Calculated properties

Task: estimate the HSE06 result for the Zn(La) defect in hexagonal La2O3 [P-3m1, #164] (charge 0, spin 1/2, about Cs symmetry, nucleus: O with 5 La at 2.70 to 2.80 Å and 3 O at 2.97 to 3.11 Å, with the most spin) (remark: a lower, rearranged state exists).
Answer: net p-electron spin within the atom's projector augmented-wave sphere 0.694 electrons

Q: What does HSE06 give for N(O)-Zn(In) in c-In2O3 (charge -1, spin 1/2, on the In site with 6 O at a mean 2.19 Å, about C1 symmetry, nucleus: O with 4 In at 2.17 to 2.20 Å, 2.8 Å from the atom with the most spin)?
A: The net p-electron spin within the atom's projector augmented-wave sphere is 0.023 electrons.

Q: What does HSE06 give for Rh on Ti's site in rutile TiO2 [P42/mnm] (charge +2, spin 3/2, about C2 symmetry, nucleus: O with 1 Rh at 1.95 Å and 2 Ti at 1.96 to 1.99 Å, 1.95 Å from the atom with the most spin, mean of 2 alike) (remark: the ground state is unsure)?
A: The net p-electron spin within the atom's projector augmented-wave sphere is 0.085 electrons.

Task: estimate the HSE06 result for C on O's site next to Zr on Si's site in α-quartz SiO2 [P3221] (charge +1, spin 1/2, about C1 symmetry, nucleus: O with 2 Si at 1.60 to 1.61 Å, 3.12 Å from the atom with the most spin) (remark: a lower, rearranged state exists).
Answer: net p-electron spin within the atom's projector augmented-wave sphere 0.004 electrons

Task: estimate the HSE06 result for Ge(Si)-Si(N) in beta-Si3N4 [P63/m, #176] (charge +2, spin 1/2, on the N site with 3 Si at a mean 1.74 Å, about Cs symmetry, nucleus: N with 3 Si at 1.74 to 1.75 Å, 2.74 Å from the atom with the most spin, mean of 2 alike).
Answer: net p-electron spin within the atom's projector augmented-wave sphere 0.048 electrons

Task: estimate the HSE06 result for Li(Al)-S(N) in 2H-AlN (charge 0, spin 1/2, about Cs symmetry, nucleus: N with 3 Al at 1.89 to 1.90 Å and 1 Li at 2.21 Å, with the most spin).
Answer: net p-electron spin within the atom's projector augmented-wave sphere 0.492 electrons

Task: estimate the HSE06 result for Ti(Zr)-Y(Zr) in baddeleyite (ZrO2) (charge 0, spin 1/2, about C1 symmetry, nucleus: O with 3 Zr at 2.18 to 2.22 Å and 1 O at 2.33 Å, with the most spin) (remark: a lower, rearranged state exists).
Answer: net p-electron spin within the atom's projector augmented-wave sphere 0.601 electrons

Q: What does HSE06 give for Mg(Al)-Si(Al) in alpha-Al2O3 [R-3c, #167] (charge -1, spin 1/2, about C1 symmetry, nucleus: O with 1 Si at 1.74 Å and 3 Al at 1.87 to 2.12 Å, 1.74 Å from the atom with the most spin) (remark: this charge is never the stable one)?
A: The net p-electron spin within the atom's projector augmented-wave sphere is 0.034 electrons.

Q: What does HSE06 give for Ti on Ge's site in α-quartz GeO2 [P3121] (charge +1, spin 1/2, about C1 symmetry, nucleus: O with 1 Ge at 1.85 Å and 1 Ti at 1.99 Å, with the most spin) (remark: a lower, rearranged state exists)?
A: The net p-electron spin within the atom's projector augmented-wave sphere is 0.699 electrons.

Task: estimate the HSE06 result for the Ni(B) defect in zinc-blende BN (charge 0, spin 3/2, about Td symmetry, nucleus: N with 4 B at 1.55 to 1.57 Å, 3.97 Å from the atom with the most spin, mean of 12 alike).
Answer: net p-electron spin within the atom's projector augmented-wave sphere 0.011 electrons

Task: estimate the HSE06 result for the Na(Mg) defect in rock-salt MgO (charge 0, spin 1/2, about Cs symmetry, nucleus: O with 6 Mg at 2.09 to 2.14 Å, 2.88 Å from the atom with the most spin) (remark: HSE06, which gave the structure, may spread the hole too far; its structure isn't quite that of the measured centre).
Answer: net p-electron spin within the atom's projector augmented-wave sphere 0.054 electrons

Task: estimate the HSE06 result for Sr(Hf)-H(i) in ferroelectric orthorhombic HfO2 (charge 0, spin 1/2, about C1 symmetry, nucleus: O with 1 O at 2.06 Å and 4 Hf at 2.18 to 2.32 Å, 2.06 Å from the atom with the most spin) (remark: this charge is never the stable one; the electron may be partly the host's own).
Answer: net p-electron spin within the atom's projector augmented-wave sphere 0.310 electrons